Computed values

Within Tersoff (force field), SiGe (space group R-3m) (+2% biaxial strain in the (0001) plane, other dimensions held) is found to have an energy relative to the unstrained cell of 11.13 meV/atom and a mean in-plane stress, positive in tension of 4.014 GPa.
Within GGA-PBEsol, β-N₄Sn₃ (-3% uniaxial strain along [0001]) is found to have an energy relative to the unstrained cell of 10.89 meV/atom and a uniaxial stress, positive in tension of -7.010 GPa.
BaCaO₆Ti₂ (space group #99) (+1% biaxial strain in the (001) plane) was studied in GGA-PBE, where its energy relative to the unstrained cell equals 1.282 meV/atom and its mean in-plane stress, positive in tension equals 1.614 GPa.
Within PBE+D3(BJ), Hf₂SSe₂Te (space group #156) (+2.25% shear strain between [11-20] and [0001]) is found to have an energy relative to the unstrained cell of 0.539 meV/atom and a shear stress of 0.316 GPa.
WO3 (space group Pm-3m) (-1.5% uniaxial strain along [110], other dimensions held) was studied in PET-OMAD-S (machine-learned potential), where its energy relative to the unstrained cell equals 3.895 meV/atom and its uniaxial stress, positive in tension equals -6.082 GPa.
Within GFN1-xTB (tight binding), graphite (C) (space group #194) (+1% biaxial strain in the (0001) plane) is found to have an energy relative to the unstrained cell of 7.785 meV/atom and a mean in-plane stress, positive in tension of 14.33 GPa.
An ultrathin sheet of HfIN (+2% biaxial strain in its plane) was studied in optB88-vdW, where its energy relative to the unstrained cell equals 10.75 meV/atom and its mean in-plane stress, positive in tension equals 4.257 N/m.
Within GGA-PBEsol, Si₁₁Sn (space group #8) (+3% biaxial strain in the (001) plane) is found to have an energy relative to the unstrained cell of 18.15 meV/atom and a mean in-plane stress, positive in tension of 4.397 GPa.